DFT results

crystal & symmetry & functional & remark & result & experimental value \\
\hline
Sr$_2$Nb$_2$O$_5$ & P4/mmm & r²SCAN & - & largest atomic moment 0.26 μB; magnetisation 0.07 T; size of the spin polarisation at Fermi level 42 %; lead of parallel spins over the best other order 35 meV per magnetic atom & - \\
FeIn$_2$Si & P2$_1$/m & r²SCAN & - & largest atomic moment 1.27 μB; magnetisation 0.00 T; size of the spin polarisation at Fermi level 0.00 %; lead of parallel spins over the best other order -12 meV per magnetic atom & - \\
Cs$_2$TlCuMn$_2$Te$_4$ & P4$_2$/nnm & r2SCAN+rVV10 & - & largest atomic moment 4.42 μB; magnetisation 0.00 T; lead of parallel spins over the best other order -56 meV per magnetic atom & - \\
manganese(VI) oxide & Pm$\bar{3}$m & r²SCAN & - & largest atomic moment 1.42 μB; magnetisation 0.00 T; size of the spin polarisation at Fermi level 0.00 %; lead of parallel spins over the best other order -79 meV per magnetic atom & - \\
Cu(SO2)4(AsF6)2 & P21/c & r2SCAN+rVV10 & the magnetic order is undecided & largest atomic moment 0.71 μB; magnetisation 0.03 T; lead of parallel spins over the best other order 0.0 meV per magnetic atom & - \\
MnGeSi$_2$N$_5$ & P2$_1$/c & r²SCAN & - & largest atomic moment 3.08 μB; magnetisation 0.00 T; lead of parallel spins over the best other order -218 meV per magnetic atom & - \\
Ag$_2$ScCl$_7$ & C2/c & r2SCAN+rVV10 & - & largest atomic moment 0.29 μB; magnetisation 0.00 T; lead of parallel spins over the best other order -20 meV per magnetic atom & - \\
Ca2ScOsO6 & P21/c & r²SCAN & - & largest atomic moment 1.35 μB; magnetisation 0.00 T; lead of parallel spins over the best other order -50 meV per magnetic atom & - \\
NiF2 & Pbcn & r2SCAN+rVV10 & - & largest atomic moment 1.70 μB; magnetisation 0.00 T; lead of parallel spins over the best other order -28 meV per magnetic atom & NiF2 (rutile, P42/mnm): ordered moment = 2 μB (for Ni) \\
TcMn$_2$B & I$\bar{4}$ & r²SCAN & - & largest atomic moment 2.80 μB; magnetisation 0.01 T; size of the spin polarisation at Fermi level 28 %; lead of parallel spins over the best other order -93 meV per magnetic atom & - \\
Heusler Co$_2$VGa & - & r²SCAN & - & largest atomic moment 1.12 μB; magnetisation 0.50 T; size of the spin polarisation at Fermi level 100 %; lead of parallel spins over the best other order 102 meV per magnetic atom & saturation moment per atom = 0.487 μB (at 4.2 or 5 K) \\
La3NiO4 & Cmmm & r²SCAN & - & largest atomic moment 0.72 μB; magnetisation 0.00 T; size of the spin polarisation at Fermi level 0.00 %; lead of parallel spins over the best other order -7 meV per magnetic atom & - \\
Ca$_3$Co$_2$O$_5$ & C2 & r2SCAN+U & - & largest atomic moment 2.41 μB; magnetisation 0.00 T; lead of parallel spins over the best other order -83 meV per magnetic atom & - \\
BiRuO$_4$ & C2/c & HSEsol & - & largest atomic moment 1.45 μB; magnetisation 0.00 T & - \\
HfNbNi2 & P4/mmm & r²SCAN & - & largest atomic moment 0.62 μB; magnetisation 0.00 T; size of the spin polarisation at Fermi level 0.00 %; lead of parallel spins over the best other order -8 meV per magnetic atom & - \\
Co$_3$Ag$_3$Sb$_4$ & C2/m & r2SCAN+rVV10 & - & largest atomic moment 0.83 μB; magnetisation 0.00 T; size of the spin polarisation at Fermi level 0.00 %; lead of parallel spins over the best other order -13 meV per magnetic atom & - \\
Ti5V6O16 & R-3m & r2SCAN+U & the magnetic order is undecided & largest atomic moment 2.01 μB; magnetisation 0.15 T; size of the spin polarisation at Fermi level 100 % & - \\
TiV$_4$W$_3$ & P$\bar{4}$m2 & r²SCAN & - & largest atomic moment 0.99 μB; magnetisation 0.26 T; size of the spin polarisation at Fermi level 35 % & - \\
Co8Ir2Pd9Sn & P4/mmm & r²SCAN & the magnetic order is undecided & largest atomic moment 2.20 μB; magnetisation 0.00 T; size of the spin polarisation at Fermi level 0.00 %; lead of parallel spins over the best other order -4 meV per magnetic atom & - \\
NbV2Mn4Ga & I4/mmm & r²SCAN & - & largest atomic moment 2.78 μB; magnetisation 0.44 T; size of the spin polarisation at Fermi level 67 % & - \\
Fe$_3$MoO$_6$ & R$\bar{3}$ & r2SCAN+U & - & largest atomic moment 4.00 μB; magnetisation 1.24 T; lead of parallel spins over the best other order -146.5 meV per magnetic atom & - \\
Ba$_2$V$_3$MoAs$_4$ & P4/nmm & r²SCAN & - & largest atomic moment 1.50 μB; magnetisation 0.00 T; size of the spin polarisation at Fermi level 0.00 %; lead of parallel spins over the best other order -105 meV per magnetic atom & - \\
Y$_4$ZrSi & Cmcm & r²SCAN & the magnetic order is undecided & largest atomic moment 0.55 μB; magnetisation 0.05 T; size of the spin polarisation at Fermi level 37 %; lead of parallel spins over the best other order 1 meV per magnetic atom & - \\
VRh & Pm$\bar{3}$m & r2SCAN+rVV10 & - & largest atomic moment 1.49 μB; magnetisation 0.83 T; size of the spin polarisation at Fermi level 76 %; lead of parallel spins over the best other order 15 meV per magnetic atom & - \\